Simulation summary

Compound	System	Theory	Remark	Nuclear quadrupole coupling constant C_Q of ⁶⁷Zn [MHz]
am-InGaZnO₄	Zn atom (bonded to 4 O; 2.85 Å from the defect) at an O vacancy (charge +2; the missing O was bonded to 1 Ga and 2 Zn; nearest metals Zn at 2.6 Å, Zn at 2.8 Å, Zn at 2.9 Å, Ga at 2.9 Å and Ga at 3.5 Å)	LAK on r²SCAN geometries	such values missed their lab check; a learned potential made the glass	-23.2